polar orthorhombic (Pca21) ZrO2 with Lu on 12.5% of the cation sites and Ta on 12.5% of the cation sites, stress-free, one quasi-random Zr24Lu4Ta4O64 cell, single domain, axis 1 the long one and 3 along the polarization as counted from fluorite | DFT-HSE06 (remark: not checked against measurements) | C44: 86 GPa | C55: 76 GPa | C66: 117 GPa
polar orthorhombic (Pca21) Hf0.5Zr0.5O2 with Ba on 3.12% of the cation sites and compensating vacancies on 1.56% of the O sites, (001) film at +2% biaxial strain, one quasi-random Zr16Hf15BaO63 cell, single domain, axis 1 the long one and 3 along the polarization as counted from fluorite | DFT-r2SCAN (remark: not checked against measurements) | C44: 79 GPa | C55: 53 GPa | C66: 89 GPa
polar orthorhombic (Pca21) Hf0.5Zr0.5O2 with Ba on 6.25% of the cation sites and compensating vacancies on 3.12% of the O sites, (001) film at +2% biaxial strain, one quasi-random Hf15Zr15Ba2O62 cell, single domain, axis 1 the long one and 3 along the polarization as counted from fluorite | DFT (LDA) (remark: not checked against measurements) | C44: 81 GPa | C55: 69 GPa | C66: 88 GPa
polar orthorhombic (Pca21) ZrO2 with Gd on 12.5% of the cation sites and compensating vacancies on 3.12% of the O sites, (111) film at 0% biaxial strain, one quasi-random Zr28Gd4O62 cell, single domain, axis 1 the long one and 3 along the polarization as counted from fluorite | r2SCAN+rVV10 (remark: not checked against measurements; a more distorted form of the stress-free polar phase is lower) | C44: 69 GPa | C55: 65 GPa | C66: 96 GPa
charge-compensated La/Ce co-doped polar orthorhombic ZrO2 (Pca2_1) with La on 6.25% and Ce on 3.12% of cation sites and vacancies on 1.56% of O sites, σ = 0, Zr29La2CeO63 SQS (one configuration), monodomain, direction 1 = longest axis, direction 3 = +P defined from the fluorite structure | r2SCAN+rVV10 (remark: not checked against measurements) | C44: 79 GPa | C55: 72 GPa | C66: 104 GPa
polar orthorhombic (Pca21) Hf0.5Zr0.5O2 with Y on 3.12% of the cation sites and Ta on 3.12% of the cation sites, σ = 0, Hf15Zr15YTaO64 SQS (one configuration), monodomain, direction 1 = longest axis, direction 3 = +P defined from the fluorite structure | DFT-r2SCAN (remark: not checked against measurements) | C44: 90 GPa | C55: 86 GPa | C66: 127 GPa
polar orthorhombic (Pca21) ZrO2 with Y on 12.5% of the cation sites and compensating vacancies on 3.12% of the O sites, (111) film at 0% biaxial strain, one quasi-random Zr28Y4O62 cell, single domain, axis 1 the long one and 3 along the polarization as counted from fluorite | r2SCAN+rVV10 (remark: not checked against measurements; a more distorted form of the stress-free polar phase is lower) | C44: 70 GPa | C55: 67 GPa | C66: 99 GPa
nickel-doped Hf0.5Zr0.5O2 in the polar Pca2_1 phase, Ni on 6.25% of cation sites with compensating V_O on 3.12% of O sites, σ = 0, Hf15Zr15Ni2O62 SQS (one configuration), monodomain, direction 1 = longest axis, direction 3 = +P defined from the fluorite structure | DFT (LDA) (remark: not checked against measurements; the gap is narrow, which makes responses unsure) | C44: 74 GPa | C55: 81 GPa | C66: 106 GPa
Ge-substituted Pca2₁ Hf0.5Zr0.5O2, 6.25% of cation sites, ε_biax = -1%, (001) film, one Hf15Zr15Ge2O64 SQS, monodomain, axes: 1 long, 3 along P (P = 0 in fluorite) | r2SCAN+rVV10 (remark: not checked against measurements) | C44: 89 GPa | C55: 82 GPa | C66: 127 GPa
beryllium-doped Hf0.5Zr0.5O2 in the polar Pca2_1 phase, Be on 3.12% of cation sites with compensating V_O on 1.56% of O sites, ε_biax = 0%, (001) film, one Zr16Hf15BeO63 SQS, monodomain, axes: 1 long, 3 along P (P = 0 in fluorite) | DFT (LDA) (remark: not checked against measurements) | C44: 85 GPa | C55: 83 GPa | C66: 119 GPa
polar orthorhombic (Pca21) HfO2 with Lu on 3.12% of the cation sites and Ta on 3.12% of the cation sites, stress-free, one quasi-random Hf30LuTaO64 cell, single domain, axis 1 the long one and 3 along the polarization as counted from fluorite | DFT-PBEsol (remark: not checked against measurements) | C44: 90 GPa | C55: 91 GPa | C66: 132 GPa
polar orthorhombic (Pca21) HfO2 with Ce on 12.5% of the cation sites, (111) film at +2% biaxial strain, one quasi-random Hf28Ce4O64 cell, single domain, axis 1 the long one and 3 along the polarization as counted from fluorite | DFT-r2SCAN (remark: not checked against measurements) | C44: 82 GPa | C55: 54 GPa | C66: 98 GPa